Calculated properties

Formula, Space group, Case, Theory, Remark, Top optical phonon [cm⁻¹]
Cu3AsS4, I-42m, -, r2SCAN meta-GGA, without LO-TO splitting, 331
PtPdCl6, "R-3, rhombohedral", -, r2SCAN meta-GGA, without LO-TO splitting, 302
Cd2Al4Ca3, "P-62m, hexagonal", -, MACE-MPA-0 (machine-learned potential), without LO-TO splitting, 242
NbTaHf2Ge2, "Immm, orthorhombic", under +4.5% shear between [001] and [010], r2SCAN meta-GGA, without LO-TO splitting, 282
BiAgF4, "I41/amd, tetragonal", +0.8% isotropic strain within the (001) plane, CAM-B3LYP, without LO-TO splitting, 424
L12 AgPd3, -, "-2.25% (001) biaxial strain, out-of-plane dimension fixed", DFT (PBEsol), without LO-TO splitting, 246
Co4RhNb, "F-43m, cubic", -, r2SCAN meta-GGA, without LO-TO splitting, 347
Zr2S, "P63/mmc, hexagonal", -, r2SCAN meta-GGA, without LO-TO splitting, 318
MgCdSTe, "Pmm2, orthorhombic", -, PET-OMAD-S (machine-learned potential), without LO-TO splitting, 317
YLiCl4, "C2/m, monoclinic", "ε_[010] = -1%, uniaxial", PET-OMat-S+D3(BJ) (machine-learned potential), without LO-TO splitting, 311
Ba4BiAsO8, Cmmm, +1.5% uniaxial strain along [100], MACE-MPA-0 (machine-learned potential), without LO-TO splitting, 592
La2Y2PSbBi2, "P2/m, monoclinic", +2.4% isotropic strain within the (100) plane, DFT (PBEsol), without LO-TO splitting, 212
PbZnAs2, "R3m, rhombohedral", -, DFT (PBEsol), without LO-TO splitting, 225
Fr2CuAgTiS4, C222, -, HSE06 hybrid DFT, without LO-TO splitting, 426
TiYN2, "R-3m, rhombohedral", -, DFT (PBEsol), without LO-TO splitting, 592
V6CO2, "P-31m, trigonal", -, MACE-MPA-0 (machine-learned potential), without LO-TO splitting, 489